DFT results

AlN:Si (P63mc, [Si] = 3.0×10²¹ cm⁻³, 6.25% of Al sites), non-SOC calculation, ordered array of charge-neutral dopants, undoped r2SCAN cell parameters, dopant point group 3m
functional: HSE06 on r²SCAN geometries
remark: not checked against measurements
calculated band gap of the undoped host: 5.584 eV

GaAs (F-43m) at 6.25% Hg occupancy of the Ga site (1.4×10²¹ Hg atoms per cm³), periodic dopants in the neutral charge state, lattice vectors of the r2SCAN-relaxed undoped host, spin-orbit effects omitted
functional: LAK on r²SCAN geometries
remark: not checked against measurements
calculated band gap of the undoped host: 1.404 eV

BP (F-43m) at 3.12% Cd occupancy of the B site (1.3×10²¹ Cd atoms per cm³), periodic dopants in the neutral charge state, lattice vectors of the r2SCAN-relaxed undoped host, spin-orbit effects omitted
functional: LAK on r²SCAN geometries
remark: not checked against measurements
calculated band gap of the undoped host: 1.767 eV

oxygen-doped silicon (Fd-3m) with a substitutional dopant concentration of 7.7×10²⁰ cm⁻³ (1.56 at.%), neutral dopant superlattice, r2SCAN cell parameters of the undoped host, mm2 (C_2v) symmetry at the dopant, SOC excluded
functional: r2SCAN meta-GGA
remark: not checked against measurements
calculated band gap of the undoped host: 0.779 eV

2H-MoSe2 (P63/mmc) with a substitutional Ge_Se density of 6.7×10²⁰ cm⁻³ (2.08% of the Se sublattice), layered bulk, periodic dopants (q = 0), undoped r2SCAN+rVV10 cell, w/o SOC
functional: r²SCAN on r²SCAN+rVV10 geometries
remark: not checked against measurements
calculated band gap of the undoped host: 0.998 eV
calculated gap between the doped cell's filled and empty bands (at the sampled k-points): 0.454 eV

tantalum-doped cubic SrTiO3 (space group Pm-3m), 12.5% Ti-site substitution, 2.1×10²¹ cm⁻³, periodic dopants in the neutral charge state, lattice vectors of the r2SCAN-relaxed undoped host, spin-orbit effects omitted
functional: HSE06 on r²SCAN geometries
remark: not checked against measurements
calculated band gap of the undoped host: 3.307 eV

F-43m InSb containing 9.0×10²⁰ cm⁻³ of N_Sb defects (6.25% of Sb sites), periodic dopant array, charge state q = 0, cell fixed to the undoped r2SCAN+rVV10 lattice, no SOC
functional: LAK on r²SCAN geometries
remark: not checked against measurements
calculated band gap of the undoped host: 0.350 eV

BAs (F-43m) with Te on 1.56% of the As sites (5.7×10²⁰ cm⁻³), periodic array of neutral dopants, at the undoped r2SCAN lattice, no spin-orbit coupling
functional: r2SCAN meta-GGA
remark: not checked against measurements
calculated band gap of the undoped host: 1.364 eV

In2O3 (Ia-3) doped with antimony to 4.8×10²⁰ cm⁻³ (1.56% of the indium sites), ordered array of neutral impurities, 6 nearest-neighbor O, pure host's r2SCAN lattice, spin-orbit coupling neglected
functional: r2SCAN meta-GGA
remark: not checked against measurements
calculated band gap of the undoped host: 1.647 eV

AlSb (F-43m) at 6.25% Zn occupancy of the Al site (1.1×10²¹ Zn atoms per cm³), periodic dopant array, charge state q = 0, cell fixed to the undoped r2SCAN+rVV10 lattice, no SOC
functional: TASK on r²SCAN geometries
remark: not checked against measurements
calculated band gap of the undoped host: 2.083 eV

GaP (F-43m) with Zn on 3.12% of the Ga sites (7.7×10²⁰ cm⁻³), periodic array of neutral dopants, at the undoped r2SCAN lattice, no spin-orbit coupling
functional: r2SCAN meta-GGA
remark: not checked against measurements
calculated band gap of the undoped host: 1.850 eV

InGaZnO4:Sb (R3m, 25% substitution on the Ga site, [Sb] = 3.1×10²¹ cm⁻³), crystalline, Ga and Zn in distinct layers, ordered neutral dopants, lattice constants fixed at pristine r2SCAN values, dopant site symmetry m, SOC neglected
functional: HSE06 on r²SCAN geometries
remark: not checked against measurements
calculated band gap of the undoped host: 2.996 eV